Relaxed structures from a DFT study of a Si dangling bond (backed by three Si) near the interface of HfSiO4 on Si(001)

They can include metastable forms and reference structures, such as a clean host or a free molecule. Learned potentials proposed many of the starting structures, and made any amorphous part.

A reaction's end (H6Hf19O89Si123), relaxed in r2SCAN:
237
Lattice="10.8885 0 0 0 10.8885 0 -1.2979 0.0441 32.6726" pbc="T T T"
O 1.185 3.93 0.08
O 3.592 6.829 0.077
O 9.27 1.464 0.168
Si 4.822 5.782 0.442
Si 0.241 5.229 0.453
Si 5.573 10.223 0.484
Si 8.098 2.513 0.63
Si 7.415 8.662 0.64
Si 10.352 0.354 0.697
Si 2.54 7.93 0.728
Si 2.272 2.887 0.758
Si 6.455 1.248 1.748
Si 9.311 4.197 1.734
Si 6.443 6.876 1.813
Si 3.835 4.161 1.905
Si 3.806 9.528 1.888
Si 9.181 9.578 1.888
Si 1.038 1.415 2.056
Si 1.088 6.733 2.058
Si 7.876 5.494 3.102
Si 5.183 2.696 3.15
Si 10.548 8.181 3.227
Si 2.448 0.004 3.257
Si 7.833 0.036 3.27
Si 10.565 2.853 3.287
Si 5.111 8.154 3.295
Si 2.493 5.438 3.384
Si 6.552 4.09 4.507
Si 3.801 1.396 4.583
Si 9.208 1.431 4.598
Si 9.181 6.826 4.572
Si 1.064 9.527 4.585
Si 6.488 9.543 4.624
Si 1.068 4.108 4.684
Si 3.808 6.829 4.706
Si 10.594 0.04 5.922
Si 5.206 5.432 5.949
Si 5.136 0.032 5.966
Si 2.433 2.719 5.985
Si 7.867 2.772 5.959
Si 10.566 5.496 5.964
Si 2.412 8.201 5.997
Si 7.852 8.178 5.968
Si 1.062 1.363 7.338
Si 6.508 1.398 7.308
Si 3.81 4.1 7.306
Si 9.229 4.121 7.337
Si 1.041 6.841 7.328
Si 6.519 6.807 7.35
Si 3.779 9.567 7.348
Si 9.237 9.56 7.288
Si 7.871 0.022 8.648
Si 2.432 5.472 8.646
Si 2.42 0.024 8.719
Si -0.296 2.746 8.688
Si 5.161 2.753 8.673
Si 7.881 5.465 8.722
Si -0.305 8.21 8.672
Si 5.142 8.185 8.695
Si 3.814 1.405 10.036
Si 9.205 1.377 10.03
Si 1.095 4.118 10.025
Si 3.761 6.822 10.046
Si 6.531 9.554 10.038
Si 6.499 4.099 10.069
Si 9.242 6.857 10.05
Si 1.052 9.533 10.062
Si 5.174 0.042 11.387
Si 7.839 2.707 11.421
Si 2.484 2.786 11.387
Si -0.263 5.495 11.373
Si 5.131 5.477 11.41
Si 2.41 8.172 11.433
Si 7.877 8.196 11.426
Si -0.328 10.9 11.38
Si 1.094 1.385 12.632
Si 9.237 4.122 12.664
Si 3.821 9.562 12.721
Si 6.479 1.361 12.849
Si 3.82 4.128 12.829
Si 1.059 6.811 12.828
Si 6.485 6.837 12.768
Si 9.222 9.564 12.805
Si -0.239 2.763 13.929
Si 2.432 0.048 14.006
Si 7.845 5.407 14.046
Si 5.16 8.252 14.144
Si 5.144 2.753 14.242
Si 2.459 5.482 14.206
Si -0.33 8.181 14.17
Si 7.841 10.871 14.214
Si 9.31 1.457 15.296
Si 1.045 4.043 15.419
Si 9.079 6.829 15.437
Si 1.142 9.574 15.406
Si 3.659 1.386 15.506
Si 6.594 4.082 15.578
Si 3.848 6.878 15.552
Si 6.514 9.501 15.688
Si -0.136 0.206 16.612
Si -0.507 5.308 16.587
Si 5.615 5.882 16.718
Si 8.349 2.976 16.795
Si 2.729 8.534 16.822
Si 4.89 10.797 16.825
Si 2.007 2.454 16.886
Si 7.313 7.551 16.891
O 9.353 4.21 17.255
O 0.893 1.285 17.381
O 3.84 9.648 17.529
H 9.972 10.347 17.627
O 0.317 6.186 17.676
O 5.351 0.826 18.111
O 8.192 2.048 18.099
H 5.242 5.527 18.109
O 2.063 8.216 18.285
O 2.376 2.994 18.367
O 7.619 7.544 18.505
Hf 0.573 7.172 19.314
O 3.143 0.65 19.618
Si 4.775 1.007 19.607
O -0.323 0.46 19.834
O 9.902 8.57 19.771
Hf 3.185 9.422 19.884
Hf 8.829 1.731 19.952
Hf 1.508 2.106 19.97
O 9.801 5.893 20.009
O -0.125 3.269 20.142
O 4.148 7.74 20.079
O 5.083 2.454 20.23
O 4.327 5.053 20.248
O 7.504 0.392 20.301
O 1.938 6.259 20.326
O 1.26 9.224 20.341
O 8.312 3.645 20.447
Hf 8.232 7.297 20.367
Si -0.24 9.851 20.504
O 5.194 10.545 20.473
Si 9.703 4.395 20.72
Si 3.511 6.379 20.729
Si 4.232 3.626 21.005
O 2.691 3.177 21.087
O 7.589 8.994 21.275
Si 6.614 10.371 21.441
O 7.035 6.234 21.66
O 1.381 0.956 21.877
O 3.163 9.765 22.048
O 9.329 1.672 22.101
O -0.637 9.914 22.067
O 9.948 4.736 22.296
O 3.622 6.584 22.31
O 9.287 7.367 22.352
O 4.894 3.889 22.498
O 5.728 9.254 22.612
Si 2.662 0.302 22.704
O 6.91 0.578 22.653
O 3.832 1.358 22.909
Si 8.017 1.679 23.118
Si 9.653 6.039 23.225
Hf 7.337 8.009 23.198
Hf -0.185 0.408 23.303
Hf 6.543 5.047 23.329
Hf 4.123 8.2 23.326
O 7.332 3.119 23.367
O 5.727 6.974 23.907
O 2.072 7.993 24.013
O 8.241 5.905 24.058
O 1.846 10.909 24.091
Hf 4.569 2.684 24.193
O 0.038 6.183 24.186
O 8.906 1.005 24.346
O 7.837 9.146 24.663
Si 1.341 6.818 24.879
O -0.232 10.025 24.943
O 5.675 1.308 25.009
O 5.616 4.386 25.166
O 2.444 5.667 25.21
O 3.948 9.228 25.171
O 3.008 3.114 25.323
Hf 1.732 9.438 25.706
Hf 8.867 10.328 25.786
Si 2.53 4.39 26.204
O 0.966 7.682 26.198
Si 5.915 1.103 26.572
Si 4.521 9.281 26.691
O 7.457 0.691 26.899
O -1.029 1.186 26.937
O 1.069 4.276 26.926
O 5.652 8.174 27.036
O 5.063 10.74 27.082
Hf 5.713 4.424 27.21
O 1.236 10.645 27.202
O 5.625 2.496 27.3
O 3.588 4.605 27.445
O 9.018 9.179 27.389
O 3.177 9.089 27.553
O 7.634 4.722 27.726
Si 0.233 0.782 27.811
O 1.157 2.017 28.4
Hf 8.435 1.115 28.649
O 5.183 6.158 28.628
Si 5.819 7.652 28.584
Hf 0.616 4.101 28.776
O 9.59 3.221 28.87
O 7.404 7.679 28.936
Si 8.493 8.895 28.883
Si 8.663 4.613 28.972
O -0.906 5.623 29.043
O 3.553 0.829 29.108
O -0.571 0.304 29.17
O 7.856 10.279 29.424
O 5.273 3.826 29.537
Si 2.32 1.694 29.598
O 1.634 5.721 29.636
O 4.967 8.585 29.592
O 7.212 2.114 29.741
Hf 3.688 5.045 29.705
Hf 3.338 9.757 29.67
O -1.084 8.514 29.819
O 2.426 3.308 29.904
O 1.601 8.771 29.907
O 7.747 4.574 30.321
Si 6.576 3.421 30.416
Hf 0.182 7.021 30.392
O 1.571 0.674 30.622
Hf 0.186 10.105 30.747
H 6.464 0.046 31.093
H 6.006 8.522 31.075
H 5.84 0.412 31.255
O 3.976 5.398 31.593
O 3.766 10.138 31.606
O -0.926 6.093 31.717
O 6.619 8.304 31.8
O 6.134 3.191 31.943
O -1.056 10.803 32.042
O 0.408 8.436 32.057
H 1.678 2.23 32.337

A reaction's end (H6Hf19O89Si123), relaxed in r2SCAN:
237
Lattice="10.8885 0 0 0 10.8885 0 -1.2979 0.0441 32.6726" pbc="T T T"
O 9.245 1.451 0.142
O 1.218 3.938 0.09
O 3.59 6.847 0.055
Si 4.829 5.806 0.422
Si 0.254 5.229 0.454
Si 5.572 10.336 0.483
Si 8.112 2.533 0.63
Si 10.354 0.377 0.693
Si 2.544 7.946 0.723
Si 7.375 8.792 0.688
Si 2.3 2.899 0.772
Si 9.343 4.203 1.733
Si 6.47 1.306 1.781
Si 6.457 6.92 1.762
Si 3.849 4.196 1.911
Si 3.812 9.56 1.868
Si 9.188 9.627 1.91
Si 1.042 1.436 2.056
Si 1.087 6.756 2.051
Si 7.892 5.528 3.065
Si 2.45 0.021 3.249
Si 5.188 2.741 3.17
Si 10.549 8.203 3.227
Si 7.842 0.078 3.296
Si 10.567 2.861 3.298
Si 5.118 8.173 3.271
Si 2.49 5.463 3.383
Si 6.568 4.138 4.501
Si 3.801 1.417 4.58
Si 9.217 1.457 4.624
Si 9.181 6.843 4.565
Si 1.067 9.55 4.584
Si 6.487 9.562 4.617
Si 1.071 4.125 4.684
Si 3.811 6.859 4.696
Si 10.6 0.056 5.932
Si 5.209 5.463 5.944
Si 5.138 0.053 5.962
Si 2.436 2.738 5.986
Si 7.87 2.809 5.963
Si 10.569 5.515 5.96
Si 2.415 8.223 5.994
Si 7.853 8.197 5.963
Si 1.067 1.383 7.342
Si 6.511 1.422 7.302
Si 3.817 4.121 7.301
Si 9.234 4.146 7.342
Si 6.521 6.83 7.35
Si 1.045 6.859 7.324
Si 3.781 9.588 7.347
Si 9.239 9.574 7.288
Si 7.873 0.041 8.643
Si 2.435 5.488 8.642
Si 2.423 0.041 8.722
Si -0.294 2.765 8.69
Si 5.163 2.772 8.671
Si 7.882 5.486 8.724
Si -0.302 8.224 8.672
Si 5.144 8.204 8.694
Si 3.818 1.422 10.036
Si 9.207 1.392 10.028
Si 1.099 4.134 10.025
Si 3.763 6.837 10.044
Si 6.534 9.572 10.037
Si 6.502 4.114 10.068
Si 9.245 6.873 10.053
Si 1.055 9.547 10.061
Si -0.327 0.025 11.379
Si 5.176 0.057 11.387
Si 7.84 2.72 11.421
Si 2.485 2.8 11.388
Si -0.261 5.507 11.374
Si 5.131 5.49 11.409
Si 2.411 8.184 11.433
Si 7.878 8.211 11.425
Si 1.095 1.396 12.632
Si 9.24 4.132 12.664
Si 3.823 9.574 12.72
Si 6.48 1.373 12.85
Si 3.822 4.139 12.83
Si 1.061 6.822 12.828
Si 6.486 6.848 12.766
Si 9.224 9.577 12.805
Si -0.238 2.771 13.93
Si 2.431 0.056 14.006
Si 7.845 5.415 14.044
Si 5.16 8.261 14.142
Si 5.144 2.761 14.244
Si 2.459 5.49 14.207
Si -0.33 8.191 14.169
Si 7.841 10.881 14.214
Si 9.312 1.465 15.298
Si 1.048 4.048 15.422
Si 9.081 6.835 15.434
Si 1.143 9.58 15.407
Si 3.66 1.391 15.509
Si 3.849 6.884 15.549
Si 6.596 4.087 15.58
Si 6.515 9.507 15.686
Si -0.136 0.21 16.614
Si -0.507 5.312 16.584
Si 5.615 5.889 16.716
Si 8.351 2.98 16.8
Si 2.729 8.536 16.822
Si 4.89 10.797 16.824
Si 2.008 2.456 16.892
Si 7.314 7.555 16.887
O 9.352 4.217 17.256
O 0.892 1.288 17.387
O 3.842 9.647 17.527
H 9.969 10.35 17.627
O 0.317 6.192 17.672
O 5.352 0.822 18.111
O 8.198 2.052 18.105
H 5.242 5.537 18.108
O 2.066 8.213 18.286
O 2.377 2.99 18.375
O 7.622 7.542 18.501
Hf 0.574 7.168 19.314
O 3.141 0.639 19.619
Si 4.774 0.996 19.607
O -0.323 0.45 19.84
O 9.902 8.562 19.772
Hf 3.186 9.411 19.888
Hf 8.828 1.722 19.958
Hf 1.506 2.092 19.973
O 9.803 5.882 20.006
O -0.127 3.256 20.142
O 4.148 7.728 20.081
O 5.081 2.443 20.23
O 4.323 5.041 20.245
O 7.502 0.383 20.3
O 1.937 6.249 20.323
O 1.26 9.214 20.344
Hf 8.234 7.286 20.36
O 8.312 3.636 20.457
Si -0.24 9.841 20.508
O 5.192 10.532 20.47
Si 9.706 4.386 20.72
Si 3.509 6.366 20.729
Si 4.229 3.614 21.003
O 2.689 3.163 21.091
O 7.588 8.981 21.27
Si 6.613 10.356 21.438
O 7.035 6.219 21.653
O 1.378 0.94 21.887
O 9.327 1.656 22.111
O 3.162 9.749 22.051
O -0.638 9.899 22.071
O 9.958 4.727 22.295
O 3.618 6.568 22.31
O 9.285 7.354 22.348
O 4.895 3.875 22.493
O 5.726 9.235 22.607
Si 2.66 0.285 22.71
O 6.907 0.557 22.653
O 3.834 1.34 22.907
Si 8.013 1.655 23.125
Si 9.653 6.029 23.222
Hf 7.335 7.992 23.19
Hf -0.186 0.386 23.315
Hf 6.544 5.032 23.318
Hf 4.123 8.183 23.326
O 7.321 3.093 23.374
O 5.729 6.953 23.9
O 2.073 7.984 24.016
O 8.241 5.886 24.051
O 1.852 10.89 24.102
Hf 4.583 2.662 24.184
O 0.032 6.18 24.189
O 8.898 0.974 24.352
O 7.834 9.12 24.661
Si 1.341 6.806 24.878
O -0.231 9.999 24.95
O 5.679 1.28 25.006
O 5.616 4.374 25.157
O 2.441 5.647 25.192
O 3.971 9.185 25.182
O 3.02 3.096 25.313
Hf 1.75 9.417 25.722
Hf 8.866 10.292 25.791
Si 2.533 4.372 26.188
O 0.977 7.661 26.205
Si 5.914 1.079 26.57
Si 4.53 9.256 26.708
O 7.447 0.648 26.909
O -1.048 1.147 26.939
O 1.074 4.252 26.913
O 5.671 8.168 27.085
O 5.051 10.727 27.086
Hf 5.707 4.41 27.192
O 1.222 10.621 27.207
O 5.64 2.482 27.287
O 3.591 4.601 27.427
O 8.98 9.135 27.398
O 3.17 9.081 27.55
O 7.633 4.707 27.696
Si 0.219 0.759 27.811
O 1.136 2.001 28.393
O 5.196 6.131 28.645
Si 5.807 7.638 28.637
Hf 8.416 1.064 28.66
O 9.575 3.179 28.843
Hf 0.611 4.084 28.76
Si 8.666 4.572 28.927
Si 8.486 8.863 28.903
O -0.914 5.588 29.027
O 7.392 7.65 29.028
O 3.535 0.834 29.079
O -0.581 0.276 29.171
O 5.248 3.785 29.524
O 7.85 10.239 29.459
Si 2.306 1.688 29.587
O 1.638 5.714 29.597
O 4.922 8.55 29.616
Hf 3.681 5.036 29.692
Hf 3.366 9.77 29.691
O 7.165 2.029 29.759
O -1.075 8.489 29.821
O 2.407 3.303 29.887
O 1.63 8.777 29.942
O 7.735 4.495 30.275
Si 6.537 3.349 30.398
Hf 0.221 7.019 30.388
O 1.559 0.682 30.625
Hf 0.191 10.103 30.754
H 7.488 5.652 31.524
O 3.955 5.391 31.576
O 3.839 10.289 31.587
O -0.865 6.057 31.692
O 6.127 3.188 31.94
H 7.182 7.092 31.933
H 6.458 8.621 31.932
O -1.055 10.803 32.045
O 0.39 8.433 32.058
O 7.23 6.196 32.288
H 1.718 2.231 32.364

A reaction's end (H6Hf19O89Si123), relaxed in r2SCAN:
237
Lattice="10.8885 0 0 0 10.8885 0 -1.2979 0.0441 32.6726" pbc="T T T"
O 1.216 3.971 0.043
O 9.261 1.385 0.115
O 3.637 6.748 0.115
Si 5.657 10.191 0.397
Si 0.222 5.216 0.473
Si 4.832 5.667 0.51
Si 8.115 2.453 0.609
Si 7.456 8.552 0.609
Si 10.361 0.303 0.681
Si 2.264 2.889 0.738
Si 2.587 7.88 0.711
Si 6.487 1.191 1.741
Si 9.321 4.137 1.736
Si 6.455 6.815 1.833
Si 3.866 9.503 1.826
Si 9.192 9.525 1.876
Si 1.04 1.394 2.028
Si 3.82 4.097 1.962
Si 1.114 6.71 2.056
Si 7.898 5.443 3.112
Si 5.2 2.63 3.155
Si 10.568 8.148 3.224
Si 2.479 10.862 3.203
Si 10.582 2.812 3.291
Si 5.127 8.127 3.282
Si 7.852 10.873 3.267
Si 2.491 5.407 3.406
Si 6.565 4.043 4.505
Si 3.811 1.344 4.578
Si 9.223 1.387 4.594
Si 9.203 6.786 4.57
Si 1.094 9.505 4.56
Si 6.502 9.503 4.624
Si 1.07 4.074 4.696
Si 3.823 6.806 4.701
Si 5.22 5.401 5.94
Si 10.62 10.894 5.911
Si 2.448 2.681 5.979
Si 7.882 2.732 5.957
Si 10.576 5.463 5.974
Si 7.87 8.14 5.964
Si 2.427 8.178 5.989
Si 5.149 10.88 5.967
Si 1.076 1.332 7.335
Si 6.519 1.365 7.306
Si 3.823 4.07 7.298
Si 9.237 4.086 7.339
Si 1.056 6.816 7.324
Si 6.533 6.773 7.346
Si 9.256 9.528 7.278
Si 3.791 9.534 7.35
Si 2.447 5.445 8.64
Si 7.888 10.88 8.641
Si -0.282 2.716 8.686
Si 5.174 2.726 8.669
Si 7.892 5.434 8.723
Si -0.29 8.183 8.67
Si 5.157 8.152 8.693
Si 2.433 10.884 8.719
Si 9.217 1.35 10.027
Si 3.826 1.381 10.034
Si 1.107 4.093 10.021
Si 3.773 6.795 10.044
Si 9.254 6.831 10.047
Si 6.545 9.527 10.033
Si 6.509 4.073 10.069
Si 1.064 9.508 10.061
Si 5.188 0.018 11.383
Si 7.851 2.683 11.418
Si 2.497 2.765 11.385
Si -0.249 5.471 11.371
Si 5.143 5.454 11.41
Si 2.423 8.148 11.431
Si 7.89 8.172 11.424
Si -0.316 10.877 11.38
Si 1.105 1.366 12.63
Si 9.247 4.101 12.661
Si 3.832 9.542 12.719
Si 6.489 1.339 12.846
Si 3.83 4.108 12.83
Si 1.07 6.791 12.826
Si 6.495 6.818 12.768
Si 9.233 9.543 12.804
Si -0.227 2.746 13.927
Si 2.443 0.03 14.003
Si 7.857 5.391 14.043
Si 5.17 8.236 14.145
Si 5.156 2.734 14.24
Si 2.472 5.466 14.207
Si -0.318 8.162 14.168
Si 7.851 10.852 14.212
Si 9.319 1.441 15.293
Si 1.053 4.032 15.417
Si 9.087 6.815 15.436
Si 1.153 9.557 15.403
Si 3.666 1.373 15.504
Si 6.603 4.068 15.575
Si 3.858 6.865 15.556
Si 6.52 9.49 15.69
Si -0.127 0.19 16.607
Si -0.497 5.298 16.588
Si 5.626 5.867 16.719
Si 8.359 2.963 16.789
Si 2.739 8.525 16.827
Si 4.897 10.792 16.829
Si 2.012 2.443 16.883
Si 7.32 7.541 16.892
O 9.364 4.195 17.251
O 0.901 1.271 17.37
O 3.849 9.642 17.532
H 9.984 10.33 17.625
O 0.322 6.179 17.677
O 5.351 0.831 18.11
O 8.196 2.037 18.091
H 5.253 5.51 18.11
O 2.071 8.211 18.289
O 2.373 2.991 18.362
O 7.623 7.543 18.506
Hf 0.572 7.174 19.314
O 3.144 0.66 19.619
Si 4.776 1.016 19.608
O -0.321 0.465 19.832
O 9.905 8.576 19.772
Hf 8.831 1.735 19.948
Hf 3.186 9.432 19.89
Hf 1.509 2.116 19.977
O 9.8 5.901 20.009
O -0.123 3.28 20.145
O 4.141 7.749 20.114
O 5.083 2.462 20.236
O 7.503 0.402 20.3
O 4.328 5.062 20.261
O 1.932 6.26 20.329
O 1.263 9.231 20.342
O 8.312 3.651 20.433
Hf 8.231 7.306 20.373
Si -0.238 9.858 20.506
O 5.195 10.554 20.472
Si 9.699 4.402 20.719
Si 3.501 6.379 20.748
Si 4.235 3.634 21.017
O 2.692 3.188 21.089
O 7.594 9.008 21.277
Si 6.615 10.383 21.444
O 7.035 6.241 21.662
O 1.379 0.972 21.878
O 3.164 9.79 22.049
O 9.326 1.685 22.094
O -0.634 9.926 22.068
O 9.934 4.744 22.296
O 3.599 6.574 22.33
O 9.285 7.379 22.351
O 4.888 3.898 22.513
O 5.733 9.27 22.605
Si 2.66 0.325 22.711
O 6.908 0.599 22.651
O 3.818 1.39 22.927
Si 8.013 1.704 23.111
Si 9.647 6.051 23.224
Hf 7.339 8.029 23.204
Hf -0.19 0.426 23.304
Hf 6.537 5.064 23.339
Hf 4.12 8.215 23.308
O 7.341 3.148 23.361
O 5.725 6.993 23.897
O 2.07 8.023 24.015
O 1.84 0.043 24.094
O 8.238 5.926 24.063
Hf 4.539 2.718 24.223
O 0.039 6.196 24.174
O 8.902 1.042 24.345
O 7.833 9.174 24.666
Si 1.327 6.852 24.877
O -0.244 10.065 24.95
O 5.657 1.337 25.016
O 3.974 9.257 25.122
O 5.602 4.407 25.182
O 2.431 5.708 25.226
O 2.987 3.158 25.368
Hf 1.743 9.465 25.712
Hf 8.856 10.374 25.783
Si 2.51 4.445 26.235
O 0.934 7.721 26.186
Si 5.894 1.124 26.579
Si 4.54 9.27 26.645
O 7.443 0.745 26.912
O -1.049 1.215 26.952
O 1.047 4.339 26.956
O 5.647 8.126 26.967
O 5.087 10.721 27.07
Hf 5.667 4.443 27.236
O 1.235 10.692 27.196
O 5.56 2.514 27.3
O 9.023 9.247 27.399
O 3.565 4.684 27.477
O 3.158 9.115 27.465
O 7.593 4.716 27.747
Si 0.219 0.81 27.813
O 1.124 2.062 28.398
Si 5.838 7.707 28.552
Hf 8.417 1.128 28.669
O 5.186 6.221 28.707
Hf 0.582 4.124 28.796
O 9.553 3.222 28.903
O 7.428 7.702 28.902
Si 8.491 8.938 28.883
O 3.545 0.935 29.033
Si 8.612 4.602 28.995
O -0.969 5.626 29.075
O -0.566 0.322 29.183
O 5.022 8.78 29.414
O 5.228 3.86 29.544
O 7.852 10.302 29.458
Si 2.309 1.761 29.575
Hf 3.384 9.866 29.583
O 7.142 2.107 29.73
O 1.561 5.743 29.705
Hf 3.668 5.118 29.775
O -1.089 8.536 29.822
O 2.388 3.369 29.893
O 1.645 8.877 29.863
O 7.697 4.565 30.345
Si 6.519 3.41 30.418
Hf 0.081 7 30.42
H 3.908 7.333 30.385
O 1.599 0.73 30.613
H 3.193 7.199 30.582
Hf 0.25 10.122 30.717
O 3.88 10.236 31.518
O 3.968 5.166 31.703
H 7.35 7.435 31.736
O -1.081 6.125 31.752
O 6.625 8.068 31.781
O 6.116 3.146 31.951
O 0.474 8.367 32.016
O -1 10.725 32.069
H 1.689 2.25 32.322

A reaction's end (H6Hf19O89Si123), relaxed in HSE06:
237
Lattice="10.8885 0 0 0 10.8885 0 -1.2979 0.0441 32.6726" pbc="T T T"
O 1.178 3.93 0.108
O 3.592 6.817 0.11
O 9.316 1.5 0.208
Si 5.589 10.197 0.422
Si 0.239 5.229 0.475
Si 4.817 5.771 0.465
Si 8.104 2.508 0.637
Si 10.348 0.353 0.735
Si 2.552 7.932 0.747
Si 7.398 8.633 0.654
Si 2.263 2.887 0.779
Si 6.453 1.224 1.724
Si 9.311 4.19 1.754
Si 6.436 6.862 1.833
Si 3.832 4.151 1.926
Si 3.839 9.519 1.896
Si 9.156 9.576 1.899
Si 1.049 1.402 2.081
Si 1.09 6.735 2.068
Si 5.188 2.672 3.146
Si 7.88 5.488 3.116
Si 10.539 8.178 3.229
Si 7.819 0.035 3.276
Si 10.567 2.845 3.299
Si 5.108 8.139 3.313
Si 2.469 10.874 3.263
Si 2.489 5.434 3.396
Si 6.55 4.076 4.504
Si 3.806 1.386 4.59
Si 9.203 1.423 4.601
Si 9.181 6.823 4.58
Si 1.064 9.521 4.583
Si 6.486 9.533 4.631
Si 1.068 4.101 4.692
Si 3.806 6.818 4.72
Si 10.594 0.033 5.918
Si 5.137 0.024 5.972
Si 2.436 2.711 5.986
Si 7.866 2.766 5.96
Si 5.206 5.417 5.95
Si 10.566 5.49 5.967
Si 2.407 8.195 5.998
Si 7.853 8.173 5.973
Si 1.061 1.355 7.333
Si 6.509 1.391 7.309
Si 3.811 4.09 7.307
Si 9.228 4.114 7.335
Si 1.041 6.834 7.329
Si 6.518 6.797 7.346
Si 3.775 9.56 7.347
Si 9.24 9.554 7.287
Si 7.874 0.016 8.643
Si 2.434 5.464 8.641
Si 2.418 0.017 8.715
Si -0.295 2.739 8.681
Si 5.162 2.745 8.671
Si 7.88 5.457 8.719
Si -0.304 8.204 8.669
Si 5.141 8.176 8.687
Si 3.812 1.398 10.029
Si 9.207 1.371 10.023
Si 1.096 4.109 10.016
Si 3.761 6.815 10.039
Si 9.243 6.85 10.043
Si 6.532 9.546 10.027
Si 6.5 4.091 10.063
Si 1.053 9.526 10.057
Si 5.175 0.034 11.373
Si 7.84 2.699 11.412
Si 2.485 2.781 11.379
Si -0.261 5.486 11.359
Si 5.132 5.471 11.399
Si 2.412 8.165 11.424
Si 7.877 8.189 11.414
Si -0.328 10.895 11.372
Si 1.095 1.379 12.621
Si 9.239 4.116 12.649
Si 3.824 9.556 12.707
Si 6.477 1.353 12.834
Si 3.822 4.122 12.817
Si 1.06 6.801 12.811
Si 6.486 6.831 12.755
Si 9.221 9.558 12.791
Si -0.24 2.758 13.914
Si 2.438 0.043 13.988
Si 7.847 5.401 14.028
Si -0.329 8.172 14.146
Si 5.163 8.247 14.127
Si 5.147 2.747 14.226
Si 2.463 5.477 14.191
Si 7.835 10.861 14.197
Si 9.303 1.449 15.274
Si 1.048 4.039 15.401
Si 9.08 6.824 15.415
Si 1.147 9.561 15.375
Si 3.663 1.383 15.49
Si 3.854 6.876 15.531
Si 6.601 4.076 15.558
Si 6.511 9.492 15.674
Si -0.136 0.192 16.57
Si -0.505 5.305 16.563
Si 5.623 5.879 16.691
Si 8.354 2.969 16.779
Si 2.732 8.532 16.803
Si 4.888 10.793 16.813
Si 2.001 2.441 16.862
Si 7.32 7.545 16.875
O 9.356 4.204 17.219
O 0.896 1.265 17.324
O 3.835 9.649 17.512
H 9.985 10.338 17.598
O 0.304 6.18 17.663
O 5.346 0.815 18.104
O 8.205 2.059 18.094
H 5.24 5.519 18.077
O 2.35 2.97 18.35
O 2.069 8.211 18.264
O 7.634 7.539 18.486
Hf 0.584 7.168 19.293
O 3.152 0.654 19.622
Si 4.783 1.007 19.601
O -0.324 0.456 19.827
O 9.917 8.565 19.766
Hf 8.832 1.734 19.948
Hf 3.193 9.424 19.872
Hf 1.522 2.113 19.979
O 9.811 5.892 20.008
O 4.15 7.743 20.064
O 5.086 2.457 20.218
O -0.119 3.265 20.151
O 7.503 0.403 20.304
O 4.339 5.061 20.251
O 1.951 6.263 20.307
O 1.271 9.228 20.32
O 8.326 3.647 20.449
Hf 8.243 7.3 20.352
Si -0.228 9.85 20.494
O 5.2 10.549 20.47
Si 9.714 4.397 20.72
Si 3.517 6.387 20.721
Si 4.247 3.632 21
O 2.708 3.185 21.082
O 7.593 8.995 21.264
Si 6.621 10.372 21.436
O 7.054 6.242 21.661
O 1.384 0.96 21.881
O 3.169 9.771 22.047
O 9.329 1.663 22.106
O -0.616 9.911 22.055
O 9.959 4.742 22.292
O 3.623 6.608 22.297
O 9.292 7.369 22.343
O 4.906 3.886 22.493
O 5.741 9.255 22.606
Si 2.66 0.302 22.706
O 6.917 0.572 22.654
O 3.818 1.363 22.929
Si 8.018 1.674 23.119
Si 9.66 6.045 23.214
Hf 7.349 8.011 23.187
Hf -0.187 0.401 23.303
Hf 6.558 5.048 23.323
Hf 4.135 8.209 23.328
O 7.336 3.113 23.367
O 5.74 6.974 23.89
O 8.253 5.906 24.05
O 2.094 7.993 24.036
O 1.837 10.899 24.086
Hf 4.565 2.694 24.195
O 0.047 6.194 24.169
O 8.904 0.999 24.347
O 7.86 9.126 24.67
Si 1.337 6.824 24.885
O 5.662 1.32 25.022
O -0.24 10.038 24.954
O 5.622 4.393 25.162
O 2.43 5.672 25.228
O 3.968 9.238 25.173
O 3.01 3.13 25.328
Hf 1.735 9.44 25.713
Hf 8.857 10.329 25.791
Si 2.529 4.395 26.215
O 0.943 7.692 26.19
Si 5.906 1.118 26.58
Si 4.511 9.3 26.702
O 7.448 0.709 26.907
O -1.033 1.202 26.95
O 1.077 4.268 26.943
O 5.626 8.192 27.083
O 5.054 10.758 27.098
Hf 5.708 4.44 27.209
O 1.215 10.653 27.2
O 5.62 2.512 27.305
O 8.952 9.237 27.445
O 3.59 4.614 27.451
O 3.142 9.118 27.523
O 7.634 4.735 27.717
Si 0.225 0.784 27.823
O 1.157 2.011 28.412
Hf 8.445 1.154 28.638
O 5.181 6.151 28.641
Si 5.765 7.666 28.632
Hf 0.614 4.101 28.787
O 9.579 3.228 28.863
Si 8.442 8.94 28.938
Si 8.659 4.623 28.958
O -0.908 5.623 29.039
O 7.34 7.744 29.021
O -0.592 0.306 29.173
O 3.554 0.818 29.21
O 7.827 10.334 29.496
Si 2.298 1.689 29.629
O 5.271 3.835 29.56
O 4.849 8.546 29.608
O 7.218 2.155 29.727
Hf 3.682 5.044 29.729
O 1.618 5.715 29.655
Hf 3.267 9.715 29.699
O 2.415 3.305 29.912
O -1.147 8.525 29.869
O 1.51 8.753 29.863
O 7.75 4.609 30.307
Si 6.59 3.454 30.425
Hf 0.157 7.027 30.397
O 1.509 0.689 30.631
H 5.404 0.749 30.688
Hf 0.15 10.104 30.774
H 6.644 10.762 30.815
O 5.921 0.263 31.335
O 3.962 5.387 31.614
O -0.933 6.092 31.736
O 3.545 10.042 31.653
O 6.175 3.231 31.955
H 6.548 8.235 31.977
O 0.428 8.432 32.063
O -1.091 10.773 32.073
H 1.665 2.237 32.353
